First-principles data

PBEsol+DMFT gives V₃PtN (space group Pm3̄m) a maximum dynamically screened moment of a d shell in the paramagnetic state of 0.373 Bohr magnetons, a largest equal-time local magnetic moment of any d shell of 1.880 Bohr magnetons and a quasiparticle mass renormalisation of 1.495.
PBEsol+DMFT predicts that Mn₃Pt₁₂Cu (space group P4/mmm) has a maximum dynamically screened moment of a d shell in the paramagnetic state of 3.954 Bohr magnetons and a largest equal-time local magnetic moment of any d shell of 4.062 Bohr magnetons.
PBEsol+DMFT gives ordered MnCl₀.₅I₂.₅ (space group Amm2) a maximum dynamically screened moment of a d shell in the paramagnetic state of 4.339 Bohr magnetons and a largest equal-time local magnetic moment of any d shell of 4.427 Bohr magnetons.
PBEsol+DMFT predicts that Nb₂VSe₄Te₂ (space group P3m1) has a maximum dynamically screened moment of a d shell in the paramagnetic state of 0.766 Bohr magnetons, a largest equal-time local magnetic moment of any d shell of 1.998 Bohr magnetons and a quasiparticle mass renormalisation of 1.458.
PBEsol+DMFT predicts that Na2CuSbS4 (space group Amm2) (+1.5% biaxial strain in the (001) plane) has a maximum dynamically screened moment of a d shell in the paramagnetic state of 0.062 Bohr magnetons, a largest equal-time local magnetic moment of any d shell of 0.412 Bohr magnetons and a quasiparticle mass renormalisation of 1.019.
PBEsol+DMFT gives V₂Zr₂Se₇Te (space group Pm) (constrained to the Hf₂Zr₂Se₇Te lattice) a maximum dynamically screened moment of a d shell in the paramagnetic state of 1.487 Bohr magnetons, a largest equal-time local magnetic moment of any d shell of 2.142 Bohr magnetons and a quasiparticle mass renormalisation of 2.382.
PBEsol+DMFT predicts that VNbCN (space group C2/m) (at 6 GPa) has a maximum dynamically screened moment of a d shell in the paramagnetic state of 0.182 Bohr magnetons, a largest equal-time local magnetic moment of any d shell of 1.770 Bohr magnetons and a quasiparticle mass renormalisation of 1.236.
PBEsol+DMFT predicts that Cr3Ir7 (space group C2/m) has a maximum dynamically screened moment of a d shell in the paramagnetic state of 1.361 Bohr magnetons, a largest equal-time local magnetic moment of any d shell of 2.432 Bohr magnetons and a quasiparticle mass renormalisation of 1.902.
PBEsol+DMFT predicts that LuVNO (space group P4/mmm) (+1.5% biaxial strain in the (001) plane) has a maximum dynamically screened moment of a d shell in the paramagnetic state of 2.827 Bohr magnetons and a largest equal-time local magnetic moment of any d shell of 2.931 Bohr magnetons.
PBEsol+DMFT gives VPd₂Ge (space group I4/mmm) (remark: not the ground state) a maximum dynamically screened moment of a d shell in the paramagnetic state of 1.632 Bohr magnetons, a largest equal-time local magnetic moment of any d shell of 2.366 Bohr magnetons and a quasiparticle mass renormalisation of 3.165.
PBEsol+DMFT predicts that MgV₃O₈ (space group C2/m) has a maximum dynamically screened moment of a d shell in the paramagnetic state of 0.961 Bohr magnetons and a largest equal-time local magnetic moment of any d shell of 1.536 Bohr magnetons.
PBEsol+DMFT gives Fe₂Pt (space group P3̄m1) (at 10 GPa) a maximum dynamically screened moment of a d shell in the paramagnetic state of 2.447 Bohr magnetons and a largest equal-time local magnetic moment of any d shell of 2.691 Bohr magnetons.